Within r²SCAN+rVV10, NiSi2(110) grown on NbAs(103) is found to have a work of separation of 1.76 J/m², a shortest distance across of 2.28 Å and a contact potential of -0.221 eV.
Within r²SCAN+rVV10 with HSE06 band edges, a XeIF7(001)/CaGeN2(110) junction is found to have a valence offset (film less substrate) of -1.01 eV and a conduction offset (film less substrate) of -0.331 eV.